Calculated properties

α-cristobalite SiO2(101) with 4.9 single silanols per nm², reaction Ta-O-H* + GaMe3 → Ta-O-GaMe2* + CH4 (next cycle's ligand exchange; following O-H* + TaCl5 → O-TaCl4* + HCl and then O-TaCl4* + H2O → O-TaCl3(OH)* + HCl and then O-TaCl3(OH)* + H2O → O-TaCl2(OH)2* + HCl and then O-TaCl2(OH)2* + H2O → O-TaCl(OH)3* + HCl and then O-TaCl(OH)3* + H2O → O-Ta(OH)4* + HCl; the grafted Ta is bonded to one O and one OH of the surface), 1.63 nm² cell | transition-state theory on RPBE//r2SCAN+rVV10 (remark: r2SCAN+rVV10 missed its lab check on barriers; other bonds change too) | log10 of the rate of crossing the barrier in s⁻¹ (from the gas at 1 Torr, per free site, 100 °C) -10.2 | log10 of the rate of crossing the barrier in s⁻¹ (from the gas at 1 Torr, per free site, 200 °C) -8.2 | log10 of the rate of crossing the barrier in s⁻¹ (from the gas at 1 Torr, per free site, 300 °C) -6.8 | log10 of the rate of crossing the barrier in s⁻¹ (from the gas at 1 Torr, per free site, 400 °C) -5.9
Si(110) with a full layer of H, one on each top Si atom, etch step (*Si)(*SiH)2SiI + I(g) → (*SiH)2SiI2 + *Si• (I• breaking the Si-Si back bond), 1.25 nm² cell | transition-state theory on HSE06-D3(BJ)//r2SCAN+rVV10 with a CCSD(T) cluster correction (remark: this method missed its lab check on barriers; semilocal DFT tends to lower or remove radicals' barriers; without the halogen atom's spin-orbit coupling) | log10 of the rate of crossing the barrier in s⁻¹ (from the gas at 1 Torr, per free site, 25 °C) -3.8 | log10 of the rate of crossing the barrier in s⁻¹ (from the gas at 1 Torr, per free site, 250 °C) -0.3 | log10 of the rate of crossing the barrier in s⁻¹ (from the gas at 1 Torr, per free site, 600 °C) 1.6